Calculated properties

ZrCo3B2 (space group P6/mmm) was studied in DFT (r2SCAN), where its formation energy equals -0.5 eV/atom.